Relaxed structures from a DFT study of Cu(Me-amd) adsorbed on Al-terminated θ-CuAl2(001) precovered with 2.7 CH3CH(CH2)CH3 per nm²

They can include metastable forms and reference structures, such as a clean host or a free molecule. Learned potentials proposed many of the starting structures, and made any amorphous part.

A slab (Al64C20Cu25H45N2), relaxed in rev-vdW-DF2 with the first 48 atoms held:
156
Lattice="12.0884 0 0 0 12.0884 0 0 0 25" pbc="T T F"
Al 3.979 0.957 6
Al 10.023 0.957 6
Al 0.957 2.065 6
Al 7.001 2.065 6
Al 5.088 3.979 6
Al 11.132 3.979 6
Al 2.065 5.088 6
Al 8.11 5.088 6
Al 3.979 7.001 6
Al 10.023 7.001 6
Al 0.957 8.11 6
Al 7.001 8.11 6
Al 5.088 10.023 6
Al 11.132 10.023 6
Al 2.065 11.132 6
Al 8.11 11.132 6
Cu 0 0 7.218
Cu 6.044 0 7.218
Cu 3.022 3.022 7.218
Cu 9.066 3.022 7.218
Cu 0 6.044 7.218
Cu 6.044 6.044 7.218
Cu 3.022 9.066 7.218
Cu 9.066 9.066 7.218
Al 2.065 0.957 8.435
Al 8.11 0.957 8.435
Al 5.088 2.065 8.435
Al 11.132 2.065 8.435
Al 0.957 3.979 8.435
Al 7.001 3.979 8.435
Al 3.979 5.088 8.435
Al 10.023 5.088 8.435
Al 2.065 7.001 8.435
Al 8.11 7.001 8.435
Al 5.088 8.11 8.435
Al 11.132 8.11 8.435
Al 0.957 10.023 8.435
Al 7.001 10.023 8.435
Al 3.979 11.132 8.435
Al 10.023 11.132 8.435
Cu 0 0 9.653
Cu 6.044 0 9.653
Cu 3.022 3.022 9.653
Cu 9.066 3.022 9.653
Cu 0 6.044 9.653
Cu 6.044 6.044 9.653
Cu 3.022 9.066 9.653
Cu 9.066 9.066 9.653
Al 5.122 3.951 10.655
Al 0.955 8.134 10.734
Al 6.994 8.144 10.715
Al 5.101 10.015 10.739
Al 10.022 0.982 10.819
Al 0.989 2.068 10.782
Al 11.173 3.947 10.755
Al 8.098 5.085 10.832
Al 3.948 6.977 10.816
Al 10.01 7.01 10.824
Al 11.16 10.042 10.783
Al 8.127 11.141 10.824
Al 4.025 0.956 10.904
Al 7.012 2.048 10.894
Al 2.03 5.032 10.889
Al 2.081 11.128 10.856
Cu 0.012 6.053 12.101
Cu 3.023 9.07 12.094
Cu 9.12 9.158 12.127
Cu 6.154 11.981 12.141
Cu 3.108 3.033 12.227
Cu 9.048 3.057 12.192
Cu 6.066 5.973 12.194
Cu 0.034 12.034 12.163
Al 11.355 2.247 12.991
Al 10.089 5.166 13.019
Al 3.8 5.327 13.022
Al 8.146 7.151 13.02
Al 5.34 8.28 12.961
Al 11.385 8.357 12.965
Al 9.88 11.404 13.023
Al 2.063 0.887 13.091
Al 5.594 3.154 13.184
Al 1.939 7.159 13.168
Al 4.218 10.795 13.27
Al 7.918 1.142 13.402
Cu 4.42 1.05 13.478
Al 1.098 4.227 13.566
Al 1.22 10.156 13.617
Al 7.318 10.178 13.634
Al 7.631 4.683 13.898
N 5.312 2.284 15.078
H 3.407 3.134 15.123
N 7.553 1.62 15.249
H 9.781 8.815 15.184
H 9.641 1.617 15.441
H 5.188 6.102 15.352
H 12.056 6.784 15.454
C 1.094 4.24 15.596
H 11.026 4.496 15.571
C 1.619 10.282 15.604
H 11.573 12.025 15.586
H 1.958 0.324 15.696
H 2.648 9.886 15.717
C 7.378 10.177 15.662
C 6.376 1.885 15.822
C 4.123 2.709 15.835
H 1.236 3.171 15.849
C 7.644 4.925 15.911
H 7.458 7.077 15.913
H 1.955 4.786 16.023
H 6.828 9.267 15.971
H 6.727 11.024 15.957
H 9.281 11.114 16.025
C 8.757 1.653 16.097
H 0.96 9.538 16.095
C 11.883 4.748 16.241
H 8.71 4.855 16.198
C 9.588 9.024 16.249
H 3.63 1.865 16.344
C 1.495 11.625 16.333
H 7.14 4.074 16.396
C 5.532 6.274 16.385
C 11.903 6.265 16.416
C 8.708 10.259 16.429
C 7.056 6.221 16.491
C 0.032 12.009 16.544
H 4.363 3.485 16.578
H 8.808 2.589 16.674
H 5.139 7.251 16.71
H 9.11 8.135 16.684
H 10.563 9.156 16.745
H 8.825 0.802 16.787
H 10.96 6.633 16.847
H 12.027 0.916 17.006
H 5.071 5.503 17.027
H 0.637 6.562 17.09
H 11.622 11.28 17.205
C 6.207 1.767 17.315
H 5.336 1.129 17.531
H 11.517 2.976 17.47
H 3.322 11.398 17.508
C 11.605 4.067 17.587
C 2.255 11.626 17.664
H 7.084 1.327 17.794
H 6.011 2.743 17.784
C 8.478 10.491 17.929
H 10.671 4.438 18.042
C 7.475 6.398 17.956
H 8.57 6.411 18.068
H 7.847 11.373 18.118
H 2.178 0.512 18.176
H 0.34 4.264 18.293
H 1.848 10.856 18.341
H 7.075 7.333 18.383
H 7.961 9.623 18.37
H 9.429 10.625 18.471
H 7.089 5.561 18.562

A slab (Al64C20Cu25H45N2), relaxed in rev-vdW-DF2 with the first 48 atoms held:
156
Lattice="12.0884 0 0 0 12.0884 0 0 0 25" pbc="T T F"
Al 3.979 0.957 6
Al 10.023 0.957 6
Al 0.957 2.065 6
Al 7.001 2.065 6
Al 5.088 3.979 6
Al 11.132 3.979 6
Al 2.065 5.088 6
Al 8.11 5.088 6
Al 3.979 7.001 6
Al 10.023 7.001 6
Al 0.957 8.11 6
Al 7.001 8.11 6
Al 5.088 10.023 6
Al 11.132 10.023 6
Al 2.065 11.132 6
Al 8.11 11.132 6
Cu 0 0 7.218
Cu 6.044 0 7.218
Cu 3.022 3.022 7.218
Cu 9.066 3.022 7.218
Cu 0 6.044 7.218
Cu 6.044 6.044 7.218
Cu 3.022 9.066 7.218
Cu 9.066 9.066 7.218
Al 2.065 0.957 8.435
Al 8.11 0.957 8.435
Al 5.088 2.065 8.435
Al 11.132 2.065 8.435
Al 0.957 3.979 8.435
Al 7.001 3.979 8.435
Al 3.979 5.088 8.435
Al 10.023 5.088 8.435
Al 2.065 7.001 8.435
Al 8.11 7.001 8.435
Al 5.088 8.11 8.435
Al 11.132 8.11 8.435
Al 0.957 10.023 8.435
Al 7.001 10.023 8.435
Al 3.979 11.132 8.435
Al 10.023 11.132 8.435
Cu 0 0 9.653
Cu 6.044 0 9.653
Cu 3.022 3.022 9.653
Cu 9.066 3.022 9.653
Cu 0 6.044 9.653
Cu 6.044 6.044 9.653
Cu 3.022 9.066 9.653
Cu 9.066 9.066 9.653
Al 9.99 0.936 10.782
Al 0.935 2.105 10.767
Al 6.969 2.078 10.751
Al 5.092 3.97 10.768
Al 11.122 3.98 10.828
Al 8.138 5.117 10.82
Al 4.016 7.028 10.838
Al 10.048 7.034 10.819
Al 0.952 8.133 10.803
Al 5.136 9.973 10.823
Al 11.159 10.003 10.788
Al 2.091 11.14 10.829
Al 4.024 1.001 10.923
Al 2.085 5.087 10.855
Al 7.018 8.118 10.906
Al 8.075 11.09 10.851
Cu 12.085 5.98 12.049
Cu 9.083 3.087 12.117
Cu 3.033 9.087 12.126
Cu 0.044 12.069 12.093
Cu 3.005 3.051 12.194
Cu 6.112 6.079 12.163
Cu 9.081 9.092 12.161
Cu 6.059 12.072 12.169
Al 2.072 0.965 13.046
Al 11.254 2.127 13.001
Al 6.793 3.755 12.964
Al 3.943 11.173 13.023
Al 10.078 11.249 13.017
Al 8.147 1.065 13.064
Al 4.005 5.089 13.068
Al 8.382 6.825 13.058
Al 2.106 7.019 13.064
Al 11.261 8.258 13.139
Al 0.969 4.045 13.417
Al 10.195 4.93 13.47
Al 4.768 7.777 13.466
Al 1.234 10.32 13.544
Al 4.919 1.899 13.588
Al 7.505 10.558 13.57
Cu 0.174 6.43 14.411
N 10.422 4.311 15.348
H 8.33 4.282 15.39
N 0.639 4.609 15.419
C 4.68 8.123 15.449
H 9.804 10.336 15.411
C 4.659 1.415 15.54
C 7.642 10.113 15.526
H 4.556 0.315 15.556
H 1.149 0.859 15.567
H 3.617 8.412 15.555
H 7.46 9.027 15.554
C 1.12 10.145 15.559
H 2.648 5.116 15.693
H 7.046 6.648 15.704
H 5.258 9.014 15.747
H 1.459 9.102 15.72
H 0.041 10.133 15.809
H 3.681 1.805 15.882
H 5.839 3.905 15.909
H 4.625 6.011 15.916
H 8.844 0.49 15.967
C 9.17 3.955 16.02
C 11.562 4.202 16.014
H 6.736 1.572 16.113
H 6.826 10.583 16.103
H 2.897 11.223 16.145
H 9.071 2.865 16.166
C 9.003 10.415 16.185
C 1.855 4.603 16.253
C 4.987 6.946 16.393
C 5.745 1.817 16.547
H 2.204 3.579 16.47
C 1.86 11.093 16.51
C 1.201 0.382 16.564
C 6.485 6.78 16.646
C 5.713 3.315 16.833
H 9.398 8.37 16.841
C 9.056 11.832 16.752
H 0.165 0.297 16.934
H 9.071 4.462 16.993
H 1.752 1.061 17.235
H 1.705 5.146 17.199
H 6.886 7.669 17.157
H 10.049 12.056 17.175
H 4.745 3.601 17.281
H 6.686 5.906 17.283
C 9.358 9.386 17.265
C 11.577 3.638 17.408
H 10.796 2.878 17.531
H 6.506 3.608 17.54
H 0.454 3.183 17.65
H 3.16 7.185 17.572
H 8.307 11.955 17.55
C 4.247 7.098 17.727
H 10.341 9.604 17.715
H 5.647 12.03 17.675
C 5.598 1.028 17.854
H 2.45 9.533 17.922
C 1.942 10.508 17.927
H 11.384 4.436 18.147
H 8.604 9.393 18.07
H 4.584 8.01 18.249
H 4.621 1.243 18.32
H 0.931 10.359 18.342
H 4.433 6.238 18.392
H 6.385 1.291 18.581
H 2.495 11.178 18.607

A slab (Al64C20Cu25H45N2), relaxed in rev-vdW-DF2 with the first 48 atoms held:
156
Lattice="12.0884 0 0 0 12.0884 0 0 0 25" pbc="T T F"
Al 3.979 0.957 6
Al 10.023 0.957 6
Al 0.957 2.065 6
Al 7.001 2.065 6
Al 5.088 3.979 6
Al 11.132 3.979 6
Al 2.065 5.088 6
Al 8.11 5.088 6
Al 3.979 7.001 6
Al 10.023 7.001 6
Al 0.957 8.11 6
Al 7.001 8.11 6
Al 5.088 10.023 6
Al 11.132 10.023 6
Al 2.065 11.132 6
Al 8.11 11.132 6
Cu 0 0 7.218
Cu 6.044 0 7.218
Cu 3.022 3.022 7.218
Cu 9.066 3.022 7.218
Cu 0 6.044 7.218
Cu 6.044 6.044 7.218
Cu 3.022 9.066 7.218
Cu 9.066 9.066 7.218
Al 2.065 0.957 8.435
Al 8.11 0.957 8.435
Al 5.088 2.065 8.435
Al 11.132 2.065 8.435
Al 0.957 3.979 8.435
Al 7.001 3.979 8.435
Al 3.979 5.088 8.435
Al 10.023 5.088 8.435
Al 2.065 7.001 8.435
Al 8.11 7.001 8.435
Al 5.088 8.11 8.435
Al 11.132 8.11 8.435
Al 0.957 10.023 8.435
Al 7.001 10.023 8.435
Al 3.979 11.132 8.435
Al 10.023 11.132 8.435
Cu 0 0 9.653
Cu 6.044 0 9.653
Cu 3.022 3.022 9.653
Cu 9.066 3.022 9.653
Cu 0 6.044 9.653
Cu 6.044 6.044 9.653
Cu 3.022 9.066 9.653
Cu 9.066 9.066 9.653
Al 9.991 0.936 10.783
Al 0.936 2.104 10.767
Al 6.97 2.077 10.752
Al 5.093 3.969 10.767
Al 11.123 3.979 10.828
Al 8.138 5.115 10.819
Al 4.017 7.027 10.838
Al 10.048 7.033 10.818
Al 0.952 8.133 10.803
Al 5.137 9.973 10.823
Al 11.16 10.003 10.788
Al 2.091 11.14 10.829
Al 4.024 1 10.923
Al 2.086 5.087 10.854
Al 7.018 8.118 10.906
Al 8.076 11.09 10.851
Cu 12.086 5.979 12.048
Cu 9.084 3.086 12.117
Cu 3.034 9.085 12.126
Cu 0.045 12.068 12.093
Cu 3.006 3.05 12.193
Cu 6.112 6.079 12.163
Cu 9.083 9.09 12.159
Cu 6.061 12.07 12.169
Al 2.072 0.964 13.048
Al 11.255 2.126 13.002
Al 6.794 3.755 12.965
Al 3.944 11.172 13.023
Al 10.079 11.248 13.017
Al 8.147 1.063 13.066
Al 4.006 5.087 13.068
Al 8.383 6.823 13.057
Al 2.108 7.016 13.062
Al 11.261 8.256 13.137
Al 0.971 4.044 13.415
Al 10.197 4.929 13.469
Al 4.767 7.775 13.468
Al 1.235 10.318 13.542
Al 4.921 1.898 13.587
Al 7.505 10.554 13.568
Cu 0.176 6.429 14.411
N 10.426 4.308 15.347
H 8.335 4.277 15.392
N 0.643 4.608 15.416
H 9.808 10.306 15.392
C 4.668 1.409 15.539
C 4.679 8.112 15.453
H 7.451 9.018 15.549
C 7.646 10.101 15.521
H 4.559 0.309 15.551
H 1.179 0.851 15.577
H 3.615 8.396 15.561
C 1.123 10.139 15.556
H 2.649 5.122 15.694
H 7.049 6.642 15.694
H 1.451 9.091 15.713
H 5.253 9.004 15.755
H 0.044 10.138 15.809
H 3.694 1.803 15.889
H 5.854 3.893 15.916
H 4.631 5.998 15.911
H 8.869 0.464 15.975
C 9.176 3.942 16.017
C 11.568 4.193 16.01
H 6.749 1.558 16.098
H 6.838 10.58 16.104
H 2.913 11.196 16.14
H 9.076 2.851 16.15
C 1.859 4.599 16.249
C 9.014 10.385 16.173
C 4.992 6.932 16.391
C 5.761 1.801 16.541
H 2.214 3.574 16.455
C 1.876 11.074 16.509
C 1.23 0.369 16.572
C 6.49 6.769 16.639
C 5.733 3.298 16.837
H 9.398 8.331 16.808
C 9.084 11.797 16.751
H 0.194 0.291 16.946
H 9.079 4.438 16.997
H 1.79 1.04 17.245
H 1.708 5.13 17.201
H 6.892 7.656 17.152
C 9.37 9.344 17.241
H 10.083 12.01 17.166
H 4.767 3.581 17.292
H 6.695 5.893 17.272
C 11.59 3.615 17.397
H 10.795 2.871 17.526
H 6.53 3.586 17.541
H 0.461 3.135 17.617
H 3.168 7.16 17.577
H 8.344 11.919 17.559
C 4.255 7.075 17.728
H 10.358 9.55 17.685
H 5.668 12.008 17.657
C 5.623 1.004 17.844
H 2.455 9.501 17.91
C 1.958 10.482 17.922
H 11.431 4.408 18.148
H 8.622 9.35 18.052
H 4.651 1.219 18.32
H 4.591 7.985 18.254
H 0.947 10.343 18.341
H 4.447 6.212 18.388
H 6.416 1.26 18.566
H 2.521 11.142 18.603

A slab (Al64C20Cu25H45N2), relaxed in rev-vdW-DF2 with the first 48 atoms held:
156
Lattice="12.0884 0 0 0 12.0884 0 0 0 25" pbc="T T F"
Al 3.979 0.957 6
Al 10.023 0.957 6
Al 0.957 2.065 6
Al 7.001 2.065 6
Al 5.088 3.979 6
Al 11.132 3.979 6
Al 2.065 5.088 6
Al 8.11 5.088 6
Al 3.979 7.001 6
Al 10.023 7.001 6
Al 0.957 8.11 6
Al 7.001 8.11 6
Al 5.088 10.023 6
Al 11.132 10.023 6
Al 2.065 11.132 6
Al 8.11 11.132 6
Cu 0 0 7.218
Cu 6.044 0 7.218
Cu 3.022 3.022 7.218
Cu 9.066 3.022 7.218
Cu 0 6.044 7.218
Cu 6.044 6.044 7.218
Cu 3.022 9.066 7.218
Cu 9.066 9.066 7.218
Al 2.065 0.957 8.435
Al 8.11 0.957 8.435
Al 5.088 2.065 8.435
Al 11.132 2.065 8.435
Al 0.957 3.979 8.435
Al 7.001 3.979 8.435
Al 3.979 5.088 8.435
Al 10.023 5.088 8.435
Al 2.065 7.001 8.435
Al 8.11 7.001 8.435
Al 5.088 8.11 8.435
Al 11.132 8.11 8.435
Al 0.957 10.023 8.435
Al 7.001 10.023 8.435
Al 3.979 11.132 8.435
Al 10.023 11.132 8.435
Cu 0 0 9.653
Cu 6.044 0 9.653
Cu 3.022 3.022 9.653
Cu 9.066 3.022 9.653
Cu 0 6.044 9.653
Cu 6.044 6.044 9.653
Cu 3.022 9.066 9.653
Cu 9.066 9.066 9.653
Al 9.991 0.911 10.712
Al 2.108 5.124 10.739
Al 8.081 5.059 10.667
Al 10.011 6.982 10.728
Al 5.157 9.976 10.706
Al 2.138 11.196 10.74
Al 0.924 2.1 10.768
Al 7.012 2.074 10.801
Al 5.09 3.997 10.797
Al 3.994 7.009 10.779
Al 8.091 11.101 10.822
Al 4.065 1 10.893
Al 11.104 4.019 10.854
Al 0.961 8.092 10.854
Al 11.102 10.023 10.864
Al 7.058 8.076 10.985
Cu 3.102 3.004 12.14
Cu 2.979 9.053 12.09
Cu 12.049 12.079 12.11
Cu 6.111 0.033 12.171
Cu 0.059 6.026 12.185
Cu 6.089 6.029 12.225
Cu 9.062 9.108 12.202
Cu 9.05 3.189 12.251
Al 8.432 0.807 12.963
Al 2.1 0.856 13.016
Al 11.156 2.051 12.987
Al 6.647 3.653 13.043
Al 1.049 3.901 12.993
Al 3.743 5.337 13.01
Al 8.728 6.054 12.984
Al 11.178 8.121 12.991
Al 5.071 8.337 12.996
Al 0.952 10.038 12.997
Al 4.021 11.089 13.037
Al 1.912 7.256 13.644
Cu 7.317 7.904 13.63
Al 7.204 10.369 13.565
Al 10.3 10.888 13.628
Al 4.792 1.786 13.661
Al 10.714 4.622 13.932
H 7.271 0.431 15.507
H 11.405 1.024 15.473
H 2.884 3.57 15.523
H 0.827 8.596 15.542
N 7.239 10.425 15.485
C 4.524 1.328 15.618
H 6.531 6.102 15.607
C 1.414 7.662 15.577
N 7.117 8.107 15.584
H 4.147 8.575 15.617
H 10.781 9.349 15.629
C 10.634 10.445 15.583
H 4.783 0.256 15.688
H 2.373 1.113 15.685
H 0.681 6.872 15.825
H 0.626 11.016 15.805
C 11.185 4.341 15.885
H 8.382 4.376 15.914
H 11.384 3.258 15.959
H 0.082 4.827 16.019
H 9.681 10.623 16.108
H 5.311 1.871 16.18
H 3.656 6.057 16.168
H 9.703 6.716 16.185
C 7.153 9.275 16.203
H 3 9.818 16.17
C 7.328 11.685 16.221
C 3.18 1.554 16.315
C 6.73 6.908 16.327
C 3.478 8.864 16.449
C 11.756 11.147 16.356
C 11.49 0.559 16.471
C 2.883 3.04 16.49
C 2.436 7.778 16.718
H 8.999 2.971 16.81
H 8.282 11.79 16.767
C 8.875 4.066 16.852
H 5.81 7.064 16.911
H 6.505 11.812 16.939
H 10.54 0.745 17.002
H 0.202 1.082 17.016
H 1.903 3.207 16.965
C 10.232 4.757 17.011
C 3.084 6.433 17.034
H 7.522 6.56 17.005
H 3.654 3.508 17.126
C 10.117 6.28 17.113
H 2.319 5.681 17.277
H 11.105 6.735 17.279
H 4.107 9.044 17.336
H 1.88 8.088 17.627
H 3.281 11.84 17.554
C 3.142 0.838 17.672
H 8.193 4.299 17.686
H 0.021 9.448 17.687
C 7.112 9.371 17.708
C 11.931 10.532 17.751
H 3.771 6.504 17.894
H 10.668 4.402 17.968
H 9.469 6.583 17.951
H 6.212 9.904 18.051
H 7.981 9.944 18.066
H 2.188 1.007 18.198
H 7.134 8.386 18.182
H 3.952 1.215 18.32
H 11.015 10.684 18.348
H 0.683 10.989 18.297

A slab (Al64C20Cu25H45N2), relaxed in rev-vdW-DF2 with the first 48 atoms held:
156
Lattice="12.0884 0 0 0 12.0884 0 0 0 25" pbc="T T F"
Al 3.979 0.957 6
Al 10.023 0.957 6
Al 0.957 2.065 6
Al 7.001 2.065 6
Al 5.088 3.979 6
Al 11.132 3.979 6
Al 2.065 5.088 6
Al 8.11 5.088 6
Al 3.979 7.001 6
Al 10.023 7.001 6
Al 0.957 8.11 6
Al 7.001 8.11 6
Al 5.088 10.023 6
Al 11.132 10.023 6
Al 2.065 11.132 6
Al 8.11 11.132 6
Cu 0 0 7.218
Cu 6.044 0 7.218
Cu 3.022 3.022 7.218
Cu 9.066 3.022 7.218
Cu 0 6.044 7.218
Cu 6.044 6.044 7.218
Cu 3.022 9.066 7.218
Cu 9.066 9.066 7.218
Al 2.065 0.957 8.435
Al 8.11 0.957 8.435
Al 5.088 2.065 8.435
Al 11.132 2.065 8.435
Al 0.957 3.979 8.435
Al 7.001 3.979 8.435
Al 3.979 5.088 8.435
Al 10.023 5.088 8.435
Al 2.065 7.001 8.435
Al 8.11 7.001 8.435
Al 5.088 8.11 8.435
Al 11.132 8.11 8.435
Al 0.957 10.023 8.435
Al 7.001 10.023 8.435
Al 3.979 11.132 8.435
Al 10.023 11.132 8.435
Cu 0 0 9.653
Cu 6.044 0 9.653
Cu 3.022 3.022 9.653
Cu 9.066 3.022 9.653
Cu 0 6.044 9.653
Cu 6.044 6.044 9.653
Cu 3.022 9.066 9.653
Cu 9.066 9.066 9.653
Al 0.946 2.112 10.724
Al 3.956 0.981 10.818
Al 9.999 0.979 10.847
Al 7.046 2.075 10.807
Al 5.124 3.972 10.786
Al 11.136 4.003 10.763
Al 3.915 6.973 10.763
Al 6.968 8.147 10.768
Al 5.062 10.027 10.801
Al 11.145 9.979 10.777
Al 2.046 11.132 10.841
Al 8.127 11.15 10.764
Al 2.013 5.066 10.872
Al 8.107 5.065 10.863
Al 10.056 7.014 10.875
Al 0.973 8.069 10.856
Cu 6.05 0.058 12.034
Cu 12.043 0.009 12.125
Cu 3.066 3.062 12.124
Cu 6.038 6.037 12.126
Cu 2.971 9.059 12.133
Cu 9.058 9.077 12.119
Cu 9.024 2.982 12.232
Cu 0.05 6.075 12.257
Al 11.423 2.349 12.937
Al 5.334 2.326 13.027
Al 3.827 5.316 12.967
Al 8.119 6.992 13.005
Al 5.132 8.201 13.033
Al 0.684 9.849 13.015
Al 9.835 11.271 13.001
Al 2.019 1.032 13.091
Al 10.016 5.096 13.056
Al 3.837 11.188 13.094
Al 6.983 10.114 13.158
Al 8.008 1.071 13.641
Al 1.283 4.194 13.629
Al 1.918 7.296 13.611
Al 10.827 7.939 13.625
Al 7.211 4.298 13.665
Cu 5.74 0.1 14.342
H 10.171 1.825 15.128
H 3.539 9.65 15.369
H 10.056 10.161 15.353
H 2.395 3.044 15.539
H 4.619 4.172 15.495
H 5.499 6.544 15.539
H 7.879 8.806 15.474
N 8.248 1.148 15.576
C 1.637 3.85 15.594
C 1.985 7.321 15.628
C 10.492 8.035 15.627
C 7.493 4.537 15.67
H 11.152 4.908 15.761
H 8.302 5.276 15.813
H 12.036 2.565 15.911
H 7.925 3.559 15.947
H 1.136 6.679 15.919
H 2.889 6.734 15.883
C 9.6 1.486 16.007
H 9.861 7.192 15.963
H 2.138 4.701 16.082
H 11.481 7.87 16.08
H 1.183 9.271 16.107
C 9.893 9.37 16.125
N 6.122 0.456 16.176
C 8.386 9.257 16.344
H 10.142 0.622 16.432
H 5.424 2.884 16.408
C 5.133 3.943 16.447
C 3.3 9.349 16.402
C 7.332 0.868 16.527
C 0.465 3.377 16.459
C 5.9 6.321 16.545
C 1.977 8.593 16.481
H 7.92 10.238 16.531
C 6.338 4.861 16.634
H 4.114 0.196 16.671
H 9.622 2.314 16.733
C 11.549 4.502 16.709
H 6.739 7.008 16.729
H 4.133 8.724 16.765
H 3.263 10.257 17.019
C 5.08 0.282 17.184
H 12.029 5.336 17.247
H 8.182 8.609 17.214
H 4.391 4.078 17.252
H 10.69 4.168 17.314
H 5.106 6.544 17.276
H 11.626 10.1 17.251
C 10.562 9.871 17.409
H 1.65 1.949 17.613
H 6.718 4.702 17.666
C 0.954 2.785 17.788
H 10.07 10.785 17.783
H 5.228 11.45 17.776
H 5.011 1.139 17.874
C 1.673 8.254 17.947
C 7.706 1.05 17.976
H 0.705 7.74 18.052
H 8.698 0.627 18.18
H 7.754 2.124 18.223
H 10.493 9.107 18.201
H 2.453 7.584 18.347
H 0.116 2.411 18.399
H 1.488 3.549 18.378
H 6.987 0.575 18.649
H 1.647 9.159 18.577

A slab (Al64C16Cu24H36), relaxed in rev-vdW-DF2 with the first 48 atoms held:
140
Lattice="12.0884 0 0 0 12.0884 0 0 0 25" pbc="T T F"
Al 3.979 0.957 6
Al 10.023 0.957 6
Al 0.957 2.065 6
Al 7.001 2.065 6
Al 5.088 3.979 6
Al 11.132 3.979 6
Al 2.065 5.088 6
Al 8.11 5.088 6
Al 3.979 7.001 6
Al 10.023 7.001 6
Al 0.957 8.11 6
Al 7.001 8.11 6
Al 5.088 10.023 6
Al 11.132 10.023 6
Al 2.065 11.132 6
Al 8.11 11.132 6
Cu 0 0 7.218
Cu 6.044 0 7.218
Cu 3.022 3.022 7.218
Cu 9.066 3.022 7.218
Cu 0 6.044 7.218
Cu 6.044 6.044 7.218
Cu 3.022 9.066 7.218
Cu 9.066 9.066 7.218
Al 2.065 0.957 8.435
Al 8.11 0.957 8.435
Al 5.088 2.065 8.435
Al 11.132 2.065 8.435
Al 0.957 3.979 8.435
Al 7.001 3.979 8.435
Al 3.979 5.088 8.435
Al 10.023 5.088 8.435
Al 2.065 7.001 8.435
Al 8.11 7.001 8.435
Al 5.088 8.11 8.435
Al 11.132 8.11 8.435
Al 0.957 10.023 8.435
Al 7.001 10.023 8.435
Al 3.979 11.132 8.435
Al 10.023 11.132 8.435
Cu 0 0 9.653
Cu 6.044 0 9.653
Cu 3.022 3.022 9.653
Cu 9.066 3.022 9.653
Cu 0 6.044 9.653
Cu 6.044 6.044 9.653
Cu 3.022 9.066 9.653
Cu 9.066 9.066 9.653
Al 10.005 6.96 10.742
Al 9.996 0.927 10.767
Al 0.895 2.118 10.77
Al 6.997 2.056 10.806
Al 5.087 3.964 10.795
Al 2.073 5.108 10.782
Al 8.1 5.053 10.81
Al 3.964 6.989 10.774
Al 7.022 8.088 10.848
Al 5.119 9.997 10.794
Al 8.121 11.127 10.795
Al 2.105 11.175 10.769
Al 4.027 1.005 10.88
Al 11.061 4.039 10.914
Al 0.976 8.079 10.88
Al 11.123 10.014 10.864
Cu 6.047 0.032 12.146
Cu 3.051 3.027 12.14
Cu 6.064 6.012 12.141
Cu 3.022 9.027 12.132
Cu 9.072 9.062 12.134
Cu 12.035 12.059 12.125
Cu 9.036 3.036 12.163
Cu 0.025 6.032 12.173
Al 8.296 0.768 13.027
Al 2.036 0.931 13.044
Al 11.144 2.058 13.045
Al 6.748 3.724 13.027
Al 3.792 5.294 12.996
Al 8.355 6.757 12.989
Al 11.146 8.098 13.04
Al 0.936 9.995 13.04
Al 3.92 11.154 13.029
Al 0.94 3.915 13.056
Al 5.148 8.143 13.073
Al 7.003 10.022 13.122
Al 4.845 1.859 13.616
Al 10.232 4.89 13.643
Al 1.917 7.206 13.62
Al 10.179 10.918 13.575
H 3.505 9.406 15.447
H 11.232 1.115 15.491
H 2.879 3.604 15.464
H 7.701 5.138 15.499
C 4.662 1.503 15.6
C 10.494 4.529 15.627
H 4.488 7.028 15.569
C 1.61 7.273 15.627
C 10.35 10.565 15.56
H 5.073 0.485 15.746
H 2.535 1.098 15.654
H 10.454 3.43 15.741
H 9.368 7.14 15.739
H 10.381 9.467 15.683
H 0.364 11.038 15.749
H 0.694 7.866 15.801
H 11.538 4.814 15.858
H 1.339 6.226 15.867
H 9.393 10.89 16.014
H 5.375 2.188 16.1
C 3.293 1.618 16.287
C 11.516 11.203 16.327
C 2.86 3.076 16.433
H 7.995 3.647 16.43
C 3.043 9.225 16.435
C 11.329 0.624 16.477
C 8.094 4.745 16.455
C 3.974 6.898 16.54
H 2.148 9.862 16.506
C 2.703 7.745 16.607
C 9.549 5.17 16.662
H 3.756 5.825 16.652
C 9.683 6.693 16.7
H 1.842 3.162 16.846
H 10.726 6.997 16.883
H 10.41 0.847 17.046
H 0.089 1.096 16.996
H 3.548 3.605 17.114
H 3.761 9.558 17.201
H 7.442 5.13 17.257
H 4.688 7.19 17.326
H 9.054 7.135 17.489
H 2.291 7.626 17.63
H 11.884 9.47 17.61
H 3.536 11.945 17.558
C 3.286 0.924 17.653
H 9.857 4.794 17.658
C 11.704 10.552 17.704
H 2.302 1.003 18.143
H 0.465 10.994 18.25
H 4.032 1.388 18.319
H 10.797 10.688 18.316
